Calculated properties

With r2SCAN+U, we obtain for a neutral Mo vacancy in Al2Mo3O12 (Pbcn) (Mo-rich) a ΔEf of 11.25 eV.

With r²SCAN, we obtain for TlCu7Ga8O16 (P1) a bulk modulus B0 of 61 GPa.

With r²SCAN, we obtain for a (011)-oriented surface of BaZnAs2O7 (P21/c) a surface energy of 0.67 J/m².

With r²SCAN, we obtain for a B interstitial in B2 MnNi (Pm-3m) (remark: for that concentration alone) an E_bind (single B interstitial) of -1.62 eV.

Calculations on a vacancy on the O sublattice in BiScO4 (P2/c) with the study of a defect (r2SCAN, against HSE06's band edges) yield an energy of formation of the defect with the Fermi energy at the gap centre, in the growth limit that favours it of 1.14 eV.

With r²SCAN, we obtain for a (010)-oriented surface of Cu2ZnSiSe3S (Cm) (remark: on (010), next to Cu, Se and Zn) an energy of dissociatively adsorbed H2 with adjacent fragments, using the r²SCAN functional of 0.06 eV.

With r²SCAN, we obtain for Ta5N6 (P63/mcm) a formation energy per atom of -1.31 eV/atom.

Calculations on AgCuHgSnSe4 (I-4) with r2SCANh yield a magnetic moment of 0.00 Bohr magnetons per atom.

With an estimate of Ce³⁺'s light (r2SCAN+U ΔSCF and a learned potential's force constants), we obtain for Y3GaO6 (Cmc21) an estimated Stokes shift of the Ce³⁺ emission of 0.45 eV and an est. emission FWHM per band (Ce³⁺ doublet, 300 K) of 282 meV.

Calculations on CdAl4As4Se (R3m) with r²SCAN yield a formation energy per atom of -0.64 eV/atom.

With r²SCAN, we obtain for HgSb2O6 (P-31m) a G of 34 GPa and a Young's modulus of 94 GPa.

With HSE06, we obtain for SrLa2Sc2O7 (I4/mmm) a formation energy per atom of -3.48 eV/atom.

With a hydrogen-like model (on r2SCAN's band mass), we obtain for Cl on Se's site in Bi2O2Se (I4/mmm) (remark: a hydrogen-like estimate) a depth of the defect donor level from the conduction band edge (HSE06 hybrid functional) of 0.00 eV and a deepest defect energy level above the VBM or below the CBM, whichever is closer (DFT-HSE06) of 0.00 eV.

With r2SCAN, against HSE06's band edges, we obtain for interstitial H in Sn3GeO5 (P21) a donor ionization energy ΔED from the conduction band edge of 1.27 eV, an acceptor level position above Ev of 1.06 eV, a distance of the deepest charge transition level from the closer band edge of 1.06 eV and a formation energy of interstitial H⁺ with the Fermi level at the valence band maximum (H2 gas reference) of 0.39 eV.

Calculations on a neutral vacancy on the In sublattice in InAsTe (Pnma) with r2SCAN+rVV10 yield a vacancy-induced change in total magnetic moment of 1 μB.

Calculations on BaRhZn3 (Imma) with r2SCAN+rVV10 yield a crystallographic density Dx of 6.60 g/cm^3, a decomposition energy (negative if stable) of -23 meV atom⁻¹, an atomisation energy per atom of 2.99 eV/atom and an electronic DOS g(EF) of 0.41 per eV per atom.